Calculations on the pure-edge Lomer dislocation with b = a/2⟨110⟩ in AlP in F-43m (Burgers vector 1/2⟨110⟩, line along ⟨110⟩, glide plane (001), core structure: 5/7 ring, dipole array with cores 19 Å apart) with r2SCAN (remark: not checked against measurements; the crystal between the cell's cores is strongly sheared) yield a shortest Al-P bond length at the P core of 2.27 angstrom, a d<sub>max</sub>(Al–P) at the P core of 2.54 angstrom and a P-P bond length at the P core of 2.24 angstrom.